BiBa4Li4Sb3 (I4mm) | TPSSh (remark: doubtful: it includes the strain energy of another functional's geometry) | energy of mixing from LiBaBi and LiBaSb in the P4/nmm structure -0.441 meV/atom
Ni4HfMg3(110) surface (P4/mmm), 8.7 Å film | GGA-PBEsol | work function 3.96 eV